Calculations on C15 LaIr2 with DFT (r2SCAN) yield an Im ε_inter at ħω = 3 eV of 15 and an Im ε_inter at ħω = 5 eV of 11.
Calculations on Hf4SnC2Sb (P-6m2) with DFT (r2SCAN) yield an Im ε_inter at ħω = 3 eV of 13 and an Im ε_inter at ħω = 5 eV of 11.
Calculations on NiPd2Sb4 (C2/m) with DFT (r2SCAN) yield an Im ε_inter at ħω = 0.5 eV of 99, an Im ε_inter at ħω = 0.75 eV of 59, an Im ε_inter at ħω = 1 eV of 39, an Im ε_inter at ħω = 1.25 eV of 31, an Im ε_inter at ħω = 1.5 eV of 29 and an Im ε_inter at ħω = 2 eV of 25.
With DFT (r2SCAN), we obtain for Zr12ZnAl3 (P4/mmm) an Im ε_inter at ħω = 0.5 eV of 72, an Im ε_inter at ħω = 0.75 eV of 63, an Im ε_inter at ħω = 1 eV of 53, an Im ε_inter at ħω = 1.25 eV of 40, an Im ε_inter at ħω = 1.5 eV of 34 and an Im ε_inter at ħω = 2 eV of 21.
With DFT (r2SCAN), we obtain for Ag2Zn (C2/m) an Im ε_inter at ħω = 0.5 eV of 94, an Im ε_inter at ħω = 0.75 eV of 42, an Im ε_inter at ħω = 1 eV of 20, an Im ε_inter at ħω = 1.25 eV of 16, an Im ε_inter at ħω = 1.5 eV of 9.9 and an Im ε_inter at ħω = 2 eV of 4.6.
Calculations on CaPdPtIn5 (Imm2) with DFT (r2SCAN) yield an Im ε_inter at ħω = 3 eV of 11 and an Im ε_inter at ħω = 5 eV of 4.7.
With DFT (r2SCAN), we obtain for Ba2Sr2Mg3 (R-3m) an Im ε_inter at ħω = 3 eV of 5.7 and an Im ε_inter at ħω = 5 eV of 1.6.
Calculations on Co2ZnAl (P4/mmm) with DFT (r2SCAN) yield an Im ε_inter at ħω = 0.5 eV of 49, an Im ε_inter at ħω = 0.75 eV of 58, an Im ε_inter at ħω = 1 eV of 31, an Im ε_inter at ħω = 1.25 eV of 26, an Im ε_inter at ħω = 1.5 eV of 25 and an Im ε_inter at ħω = 2 eV of 21.
With DFT (r2SCAN), we obtain for Ag3Ga (Pmmn) an Im ε_inter at ħω = 0.5 eV of 55, an Im ε_inter at ħω = 0.75 eV of 49, an Im ε_inter at ħω = 1 eV of 30, an Im ε_inter at ħω = 1.25 eV of 18, an Im ε_inter at ħω = 1.5 eV of 11 and an Im ε_inter at ħω = 2 eV of 7.6.
Calculations on Nb2RhSi2 (P4/mbm) with DFT (r2SCAN) yield an Im ε_inter at ħω = 3 eV of 17 and an Im ε_inter at ħω = 5 eV of 9.4.
Calculations on RhZnAl4 (I41/amd) with DFT (r2SCAN) yield an Im ε_inter at ħω = 3 eV of 16 and an Im ε_inter at ħω = 5 eV of 5.7.
Calculations on Y3NiIn3Si2 (P-62m) with DFT (r2SCAN) yield an Im ε_inter at ħω = 3 eV of 20 and an Im ε_inter at ħω = 5 eV of 7.2.
With DFT (r2SCAN), we obtain for Ca4RhAu3 (R-3m) an Im ε_inter at ħω = 0.5 eV of 15, an Im ε_inter at ħω = 0.75 eV of 13, an Im ε_inter at ħω = 1 eV of 21, an Im ε_inter at ħω = 1.25 eV of 34, an Im ε_inter at ħω = 1.5 eV of 22 and an Im ε_inter at ħω = 2 eV of 11.
With DFT (r2SCAN), we obtain for YNi2Te3 (P21/m) an Im ε_inter at ħω = 3 eV of 6.5 and an Im ε_inter at ħω = 5 eV of 6.0.
With DFT (r2SCAN), we obtain for Zr9O2N4 (P-3c1) an Im ε_inter at ħω = 0.5 eV of 41, an Im ε_inter at ħω = 0.75 eV of 31, an Im ε_inter at ħω = 1 eV of 27, an Im ε_inter at ħω = 1.25 eV of 22, an Im ε_inter at ħω = 1.5 eV of 21 and an Im ε_inter at ħω = 2 eV of 14.
Calculations on Nb5Al4 (P63/mcm) with DFT (r2SCAN) yield an Im ε_inter at ħω = 3 eV of 16 and an Im ε_inter at ħω = 5 eV of 9.1.